{"compound": "spinel Ni2GeO4", "system": "Li at the Ge position, 1 out of 4", "method": "PBEsol+DMFT", "largest lasting moment of a d shell in the paramagnet [μB]": 1.836, "largest instantaneous moment of a d shell [μB]": 1.886}
{"compound": "La2VRh3As4", "space_group": "P-4m2", "system": "neutral La vacancy, 30-atom cell", "method": "PBEsol+DMFT", "largest lasting moment of a d shell in the paramagnet [μB]": 1.645, "largest instantaneous moment of a d shell [μB]": 2.457}